Crystal, Symmetry, Case, Method, Remark, Result, experiment
4H-ZnS, -, -, DSH, -, computed widest DOS gap near the Fermi level E_F 4.076 eV; computed energy gap between occupied and unoccupied states 4.076 eV, band gap = 3.85 eV (4H)
alpha-CuI2O6, -, -, r2SCAN+rVV10, -, computed widest DOS gap near the Fermi level E_F 1.355 eV; computed energy gap between occupied and unoccupied states 1.327 eV, -
gamma-Ag3SI, -, "S-site Cl, 1 in 7", HSE, -, computed widest DOS gap near the Fermi level E_F 1.278 eV; computed energy gap between occupied and unoccupied states 0.000 eV, "undoped Ag3SI (β, Pm-3m): optical gap = 1.11 eV (298 K, annealed, photoacoustic spectroscopy)"
Lu2GeSiO7, Cm, "neutral O vacancy (site 2 of 5), 33-atom cell", HSE, -, computed widest DOS gap near the Fermi level E_F 3.964 eV; computed energy gap between occupied and unoccupied states 3.964 eV, -
InAl3As2Sb2, Cm, -, GW (G0W0@r2SCAN), -, computed widest DOS gap near the Fermi level E_F 1.272 eV; computed energy gap between occupied and unoccupied states 1.272 eV, -
MgPbSn2Te4, P2/m, -, HSE, -, computed widest DOS gap near the Fermi level E_F 0.241 eV; computed energy gap between occupied and unoccupied states 0.241 eV, -
rocksaline MgMoN2, -, -, HSE, -, computed widest DOS gap near the Fermi level E_F 1.260 eV; computed energy gap between occupied and unoccupied states 1.260 eV, -
O1-NiO2, -, "Ni-site Hf, 1 in 9", HSE06+D3(BJ), -, computed widest DOS gap near the Fermi level E_F 2.449 eV; computed energy gap between occupied and unoccupied states 2.449 eV, -
InBiO4, P2/c, -, M06-2X, doubtful, computed widest DOS gap near the Fermi level E_F 4.317 eV, -
La2Zr2GeO9, C2/m, "neutral antisite Ge on the Zr sublattice (site 1 of 2), 28-atom cell", r2SCAN50, -, computed widest DOS gap near the Fermi level E_F 8.402 eV; computed energy gap between occupied and unoccupied states 8.402 eV, -
PbFCl-type CaHCl, -, -, r2SCAN+D3(BJ)-ATM, -, computed widest DOS gap near the Fermi level E_F 4.246 eV; computed energy gap between occupied and unoccupied states 4.246 eV, -
Mg2Cd5Se2Te5, Cm, "neutral antisite Se on the Cd sublattice (site 4 of 5), 42-atom cell", LAK, -, computed widest DOS gap near the Fermi level E_F 1.148 eV; computed energy gap between occupied and unoccupied states 1.148 eV, -